1. ZrNbSn in #139, (110)-plane biaxial strain: +3%: MS0 density of electronic states g(E) within roughly 0.2 eV on either side of the Fermi level 0.569 states/eV per atom, strain-induced change in total energy 34.49 meV/atom, average in-plane stress (tensile positive) 8.524 GPa